Calculated properties

With DFT (PBEsol), we obtain for tetragonal NbV2Rh3 (P4/mmm) a c33 of 395.4 GPa, a c44 of 129.4 GPa, an isotropically averaged Drude plasma energy of 6.554 eV, an ωp (basal plane) of 6.874 eV, a Drude plasma frequency for light polarized along c of 5.860 eV and a product of resistivity and electron mean free path, averaged over directions of 5.918 10⁻¹⁶ Ω m².